compound; system; functional; remark; vertical emission energy for radiative capture of a hole by the defect in charge state -2 [eV]
monoclinic HfO₂; Si–W complex (Si_Hf–W_Hf), net spin 1 μB at charge -1 and 2 μB at charge -2, in a metastable form at charge -1; DD-r2SCAN; "may be a broken-symmetry spin state; a lower electronic state was found; the host also self-traps holes; such values missed their lab check"; 3.83